Calculated properties

[r2SCAN meta-GGA] Ca2 Hf3 O8 (C2/m): minimum first-shell distance around Hf = 2.030 angstrom, longest center-to-vertex distance in the Hf coordination polyhedron = 2.193 angstrom
[r2SCAN meta-GGA] Hf2 In3 Mg6 Zr1 (C2/m): minimum first-shell distance around Hf = 3.058 angstrom, longest center-to-vertex distance in the Hf coordination polyhedron = 3.127 angstrom
[DFT (PBEsol)] Hf1 O8 Ti1 Zr2 (Pm): minimum first-shell distance around Hf = 1.948 angstrom, longest center-to-vertex distance in the Hf coordination polyhedron = 2.100 angstrom